RPBE on r2SCAN geometries gives Ag diffusion via vacancies in cubic IrAl (Pm$\bar{3}$m) (replacing aluminum, with an aluminum-site vacancy as its partner) (remark: the same calculation in r2SCAN missed its lab check; may not be converged with the cell's size) a Q at fixed vacancy concentration of 2.56 eV.
RPBE//rev-vdW-DF2 predicts that the reaction TaI5(g) + (CH3)2NNH2(g) → TaN(s) + HCN(g) + 2 H2(g) + 5/2 I2(g) + CH3(g) (remark: this method missed its lab check, putting depositions too far uphill) has a reaction energy (electronic) of 3.83 eV, a Gibbs free energy change at 200 °C for gaseous reactants and products each at 1 bar of 0.28 eV, a Gibbs free energy change at 300 °C for gaseous reactants and products each at 1 bar of -0.31 eV and a Gibbs free energy change at 400 °C for gaseous reactants and products each at 1 bar of -0.90 eV.